{"compound": "Ir(111) covered by a quarter monolayer of fcc-hollow O in a (2×2) structure", "system": "band of the C-H stretch of CH2 bonded to two C (the highest in wavenumber of 3 such; 2 modes per cell) at the reacting site after the step Ru(EtCp)2 → C14H17Ru* + H* (Ru(EtCp)2 dissociates at a C-H bond of an ethyl's CH3), in-plane cell area of 1.0 nm²", "method": "r2SCAN+rVV10", "remark": "such values missed their lab check in r2SCAN+rVV10; the product may have lower forms", "lowest harmonic frequency in the band [cm-1]": 2999, "highest harmonic frequency in the band [cm-1]": 3009}
{"compound": "otherwise hydrogen-covered silicon (110) face", "system": "band of the antisymmetric C-H stretch of CH3 bonded to Si (2 modes per cell) at the reacting site after the step SiH3CH3(g) → SiH2CH3* + H* (at two bonded surface atoms (bare Ge and bare Ge)), in-plane cell area of 1.3 nm²", "method": "r2SCAN+rVV10", "remark": "the product may have lower forms", "lowest harmonic frequency in the band [cm-1]": 3101, "highest harmonic frequency in the band [cm-1]": 3106}
{"compound": "AlN(101̄0) with all Al on-top sites singly occupied by OH and all N on-top sites by H", "system": "band of the rock of CH3 bonded to N (the 2nd highest in wavenumber of 3 such; 3 modes per cell) at the reacting site after the step O-H* + Hf(NMe2)4 → O-Hf(NMe2)3* + HNMe2, in-plane cell area of 0.9 nm²", "method": "r2SCAN+rVV10", "remark": "noisy force constants; the product may have lower forms", "lowest harmonic frequency in the band [cm-1]": 1140, "highest harmonic frequency in the band [cm-1]": 1150}
{"compound": "hydroxylated α-cristobalite SiO₂(101) (single silanols, 4.9 OH/nm²)", "system": "band of the Si-O stretch of OH bonded to Si (mixed with the bend of OH bonded to Si; motion of the slab's own bonds; 5 modes per cell) at the reacting site before the step O-H* + SiH2I2 → O-SiH2I* + HI, in-plane cell area of 1.6 nm²", "method": "r2SCAN+rVV10", "remark": "such values missed their lab check in r2SCAN+rVV10", "lowest harmonic frequency in the band [cm-1]": 891, "highest harmonic frequency in the band [cm-1]": 957}
{"compound": "β-Si3N4(0001) with 6.0 NH2 and 6.0 NH per nm²", "system": "band of the bend of NH bonded to two Si (2 modes per cell) at the reacting site before the step N-H* + B2H6 → N-B2H5* + H2, 1.5 nm² cell", "method": "r2SCAN+rVV10", "remark": "such values missed their lab check in r2SCAN+rVV10", "lowest harmonic frequency in the band [cm-1]": 1206, "highest harmonic frequency in the band [cm-1]": 1220, "harmonic frequency (E ⊥ surface) [cm-1]": 1220, "harmonic frequency ω as probed by a surface-parallel IR field [cm-1]": 1210}